{"compound": "B2 LuAu(110)", "space_group": "Pm-3m", "system": "7.4 Å slab", "method": "DFT-r2SCAN", "work function [eV]": 3.52}
{"compound": "Ta2Si", "space_group": "I4/mcm", "system": "(101) surface, 9.7 Å film", "method": "PW91", "work function [eV]": 4.15}
{"compound": "monoclinic WMoIn2As2(100)", "space_group": "C2/m", "system": "18.7 Å slab", "method": "DFT-PBEsol", "work function [eV]": 4.11}
{"compound": "orthorhombic WMo(100)", "space_group": "Cmmm", "system": "6.3 Å slab", "method": "DFT-PBEsol", "work function [eV]": 4.13}
{"compound": "cubic PdAl2(311)", "space_group": "Fm-3m", "system": "8.9 Å slab", "method": "DFT-PBEsol", "work function [eV]": 4.39}
{"compound": "CrSi2-type HfSn2(0001)", "system": "12.8 Å slab", "method": "DFT-PBE", "work function [eV]": 4.00}
{"compound": "orthorhombic Ta2NbC3(010)", "space_group": "Immm", "system": "6.7 Å slab", "method": "DFT-PBE", "work function [eV]": 3.49}
{"compound": "orthorhombic PtNiCuZn(110)", "space_group": "Pmm2", "system": "8.7 Å slab", "method": "DFT-PBE", "work function [eV]": 5.01}
{"compound": "MnSe", "system": "film, in (001) orientation,, approx. thickness 8 Å, Zn instead of the outermost Mn", "method": "DFT-PBE", "work function [eV]": 4.54}
{"compound": "CaPd2As2", "space_group": "I4/mmm", "system": "(100) surface, 8.6 Å film", "method": "DFT-PBEsol", "work function [eV]": 4.19}
{"compound": "rhombohedral W4Mo(0001)", "space_group": "R-3m", "system": "18.2 Å slab", "method": "AM05", "work function [eV]": 3.71}
{"compound": "alpha-NiS(11-20)", "space_group": "P6_3/mmc", "system": "5.1 Å slab", "method": "DFT-r2SCAN", "work function [eV]": 5.20}